Formula	Method	Remark	Result
trigonal BaZnO2(10-10)/cubic BAs(111)B interface	r²SCAN+rVV10	-	work of interfacial separation 2.13 J/m2; shortest film–substrate distance 1.23 Å; interfacial dipole -3.13 eV
Cr(110)/CaTiO3(001) interface	r²SCAN+rVV10	this method failed a lab check: a work of adhesion's change between two substrates	work of separation (WoS) 2.11 J/m2; work of adhesion (capped at twice the metal surface energy) 2.11 J/m2; contact angle 109 degrees
Co(0001)/Sc2Si2O7(111) interface	r²SCAN+rVV10	this method failed a lab check: a work of adhesion's change between two substrates	work of separation (WoS) 1.16 J/m2; work of adhesion (capped at twice the metal surface energy) 1.16 J/m2; contact angle 123 degrees
Cr(110) on MoB2(01−12) (rhombohedral MoB2 structure)	r²SCAN+rVV10	this method failed its lab check	work of separation (WoS) 3.90 J/m2; work of adhesion (capped at twice the metal surface energy) 3.90 J/m2; contact angle 76 degrees
F-43m ZnS(110) on P63/mmc LiO(11-20)	r²SCAN+rVV10	-	work of interfacial separation 0.79 J/m2; shortest film–substrate distance 2.10 Å; interfacial dipole 1.27 eV
Cd(0001) on TiO2(001) (anatase structure)	r²SCAN+rVV10	this method failed a lab check: a work of adhesion's change between two substrates	work of separation (WoS) 0.60 J/m2; work of adhesion (capped at twice the metal surface energy) 0.60 J/m2; contact angle 72 degrees
TiAl3-type NbGa3(101)/tetragonal LaOF(101) interface	r²SCAN+rVV10	this method failed a lab check: work of separation	work of interfacial separation 1.03 J/m2
P-6m2 MoP(10-10) on I4/mmm Ba2HfS4(001)	r²SCAN+rVV10	this method failed a lab check: work of separation	work of interfacial separation 0.79 J/m2
CuAu(101) on Ta-ended TaN(10−12) (tungsten carbide structure)	r²SCAN+rVV10	-	work of separation (WoS) 3.53 J/m2; work of adhesion (capped at twice the metal surface energy) 2.81 J/m2; contact angle 0 degrees; interlayer distance at the interface 1.85 Å
Mg(0001) on Si3N4(10−10) (β-silicon nitride structure)	r²SCAN+rVV10	this method failed its lab check	work of separation (WoS) 1.95 J/m2; work of adhesion (capped at twice the metal surface energy) 1.33 J/m2; contact angle 0 degrees
F-43m GaAs(100) on Pmc21 AlInN2(100) [wurtzite (11-20)]	r²SCAN+rVV10	-	work of interfacial separation 1.81 J/m2; shortest film–substrate distance 1.91 Å; interfacial dipole 0.12 eV
Ag(001) on Hf-ended HfB2(0001) (aluminium diboride structure)	r²SCAN+rVV10	-	work of separation (WoS) 3.39 J/m2; work of adhesion (capped at twice the metal surface energy) 2.59 J/m2; contact angle 0 degrees; interlayer distance at the interface 2.41 Å
B1 LiF(100)/cubic GeTe(100) interface	r²SCAN+rVV10	-	work of interfacial separation 0.26 J/m2; shortest film–substrate distance 3.24 Å; interfacial dipole -0.30 eV
Fm-3m VH2(111) on F-43m GaAs(111)B	r²SCAN+rVV10	this method failed a lab check: work of separation	work of interfacial separation 1.06 J/m2
tetragonal Mo2B(101)/tetragonal Hf3Ge2(100) interface	r²SCAN+rVV10	-	work of interfacial separation 4.33 J/m2; shortest film–substrate distance 2.31 Å; contact potential difference V_CPD 0.70 eV
orthorhombic GeSe(001)/zinc-blende BN(110) interface	r²SCAN+rVV10	-	work of interfacial separation 0.44 J/m2; shortest film–substrate distance 2.23 Å; interfacial dipole -0.65 eV
chalcopyrite MgGeAs2(101)/tetragonal AgAlSe2(101) interface, coincidence cell 3	r²SCAN+rVV10	-	work of separation (WoS) 0.84 J/m2; shortest cross-interface distance d_min 2.49 Å; interfacial dipole -0.83 eV
tetragonal TiAlN2(001) [rock salt (100)]/bixbyite Ho2O3(110) interface	r²SCAN+rVV10	this method failed a lab check: work of separation	work of interfacial separation 1.67 J/m2
La(001)/Ti-terminated TiB2(0001) interface	r²SCAN+rVV10	-	work of separation (WoS) 2.74 J/m2; work of adhesion (capped at twice the metal surface energy) 1.68 J/m2; contact angle 0 degrees; interlayer distance at the interface 2.67 Å
cubic Mg2Ge(111)/trigonal Pr2O3(0001) interface	r²SCAN+rVV10	-	work of interfacial separation 1.03 J/m2; shortest film–substrate distance 2.00 Å; interfacial dipole 0.19 eV
tetragonal PtS(101)/monoclinic HfZrO4(001) [ferroelectric hafnia (100)] interface	r²SCAN+rVV10	-	work of interfacial separation 0.98 J/m2; shortest film–substrate distance 2.14 Å; interfacial dipole 0.43 eV
Pnma Ni2Si(100) on I4/mcm Ni2B(211)	r²SCAN+rVV10	-	work of interfacial separation 4.52 J/m2; shortest film–substrate distance 2.01 Å; contact potential difference V_CPD -0.80 eV
tetragonal CuAl2(110)/α-GaF3(0001) interface	r²SCAN+rVV10	this method failed a lab check: work of separation	work of interfacial separation 2.21 J/m2
P-6m2 WN(10-10) on Im-3m Nb(100)	r²SCAN+rVV10	-	work of interfacial separation 4.05 J/m2; shortest film–substrate distance 2.07 Å; contact potential difference V_CPD 1.49 eV